AuCaSi2 (P63/mmc, No. 194)
functional: MACE-MPA-0 (machine-learned potential)
wavenumber of the lowest-lying optical phonon at the Brillouin zone centre (negative if imaginary): 30.60 cm-1

AcGaF6 (R-3m), at 8 GPa
functional: r2SCAN0
theoretical energy gap: 10.43 eV

Ir2P2STe (P21, No. 4)
functional: PBEsol
effective mass of electrons: 0.56 mₑ

In3NaP2Te2 (P-4m2, No. 115), -1% (001) biaxial strain
functional: HSE06
theoretical energy gap: 1.12 eV

TiWCu (P4/nmm)
functional: BEEF-vdW
density of states within about 0.2 eV of the Fermi energy: 0.538 states/eV per atom

As2BaNa4 (R-3m, No. 166)
functional: evGW@r2SCAN
theoretical energy gap: 1.31 eV

Ge4SSe2Te (Cmmm, No. 65)
functional: SevenNet-l3i5 (machine-learned potential)
G_VRH: 31.43 GPa
E_VRH: 78.22 GPa
Voigt-Reuss-Hill Poisson ratio ν_VRH: 0.244
polycrystalline longitudinal elastic wave velocity vl: 4.128 km s⁻¹
S-wave velocity of the polycrystalline material: 2.401 km s⁻¹
Debye temperature ΘD from the average sound velocity: 278.3 K

O6PtSSr (P312, No. 149)
functional: BEEF-vdW
elastic stiffness c13: 54.45 GPa
elastic stiffness c33: 131.9 GPa
elastic stiffness c44: 40.96 GPa
Voigt-Reuss-Hill Poisson ratio ν_VRH: 0.300
polycrystalline longitudinal elastic wave velocity vl: 5.514 km s⁻¹
S-wave velocity of the polycrystalline material: 2.945 km s⁻¹

anticotunnite Li2O, under uniaxial strain of +0.8% in the [100] direction
functional: r2SCAN
uniaxial stress (tension positive): 1.233 GPa

Ge2SSe3 (Pmn21, No. 31)
functional: rev-vdW-DF2
density of states within about 0.4 eV of the Fermi energy: 0.400 states/eV per atom

L12 Co3Ta (Pm-3m, No. 221)
functional: PBEsol
wavenumber of the lowest-lying optical phonon at the Brillouin zone centre (negative if imaginary): 173.4 cm-1

N3WY (P21/m, No. 11)
functional: PET-MAD-S 1.6 (machine-learned potential)
cell volume per atom: 15.6 Å³ per atom

Au3RhTa4 (I4/mmm, No. 139)
functional: HSE12
theoretical energy gap: 0.00 eV

AcO6ScTe (P312, No. 149), under uniaxial strain of -2% in the [0001] direction
functional: revTPSS
strain energy: 2.215 meV per atom
uniaxial stress (tension positive): -2.066 GPa

PbSi6Sn (P-42m, No. 111), at the lattice parameters of SnGeSi6
functional: HSE03
theoretical energy gap: 0.00 eV

CaCoIrSi2 (I-4m2, No. 119)
functional: HSE06
elastic stiffness c33: 209.6 GPa
elastic stiffness c44: 90.29 GPa
Voigt-Reuss-Hill Poisson ratio ν_VRH: 0.213
polycrystalline longitudinal elastic wave velocity vl: 6.001 km s⁻¹
S-wave velocity of the polycrystalline material: 3.624 km s⁻¹
Debye temperature ΘD from the average sound velocity: 476.1 K

In3Ir2Ti3 (P-62m, No. 189)
functional: HSE06
theoretical energy gap: 0.00 eV

IrRu3Sc2 (R-3m, No. 166)
functional: HSE06
density of states within about 0.4 eV of the Fermi energy: 0.618 states/eV per atom

Cu3PTe4 (P-43m, No. 215)
functional: r2SCAN
density of states within about 0.2 eV of the Fermi energy: 0.358 states/eV per atom

La3As2S (P-3m1)
functional: PBEsol
wavenumber of the lowest-lying optical phonon at the Brillouin zone centre (negative if imaginary): 81.41 cm-1
basal-plane resistivity due to electron-phonon scattering at 300 K: 24.54 micro-ohm cm
c-axis electron-phonon resistivity at 300 K: 26.36 micro-ohm cm
EPC constant λ: 0.238
mean free path of electrons at 300 K: 10.09 nm

AuIn5 (P4/mmm, No. 123)
functional: r2SCAN
density of states within about 0.2 eV of the Fermi energy: 0.393 states/eV per atom

F6TiZn (Fm-3m, No. 225)
functional: LDA
remark: doubtful
reciprocal of the direction-averaged inverse hole effective mass: 1.185 mₑ

NiTaTi2 (P4/mmm, No. 123)
functional: HISS
theoretical energy gap: 0.00 eV

Gd3KNa2S6 (C2/m, No. 12)
functional: HSE06
wavenumber of the lowest-lying optical phonon at the Brillouin zone centre (negative if imaginary): 75.96 cm-1

Mg2OS3Sn (Cm, No. 8)
functional: HSE06
wavenumber of the lowest-lying optical phonon at the Brillouin zone centre (negative if imaginary): 84.97 cm-1

Al2GaN3 (P-3m1, No. 164), applied [0001]–[1-100] shear of +3.6%
functional: PET-OMAD-S (machine-learned potential)
strain energy: 5.161 meV per atom
shear stress τ: 5.349 GPa

BiIn4Sb3 (P-43m, No. 215)
functional: LDA
ΔE_mix vs. F-43m InSb and F-43m InBi: 3.729 meV per atom

La2Se3 (Fddd)
functional: r2SCAN
formation energy from the elements: -2.27 eV/atom
lab value: La2Se3 (cubic, I-43d): formation enthalpy = -933 kJ/mol (298 K)

Br4Cl2Rb2Zr (C2/m, No. 12), +2% strain along the [010] axis, no transverse cell relaxation
functional: HSE06
theoretical energy gap: 4.09 eV

AsGa2In2Sb3 (Pmm2, No. 25), under biaxial strain of +2% in the (100) plane, other dimensions fixed
functional: PBEsol
strain energy: 8.192 meV per atom
average in-plane normal stress (+ tensile, − compressive): 2.133 GPa

AuCa2Mg (Cmmm, No. 65)
functional: r2SCAN
density of states within about 0.4 eV of the Fermi energy: 0.679 states/eV per atom

CdI2-type HfS2, under uniaxial strain of +1% in the [1-100] direction
functional: QSGW
theoretical Eg^dir: 3.210 eV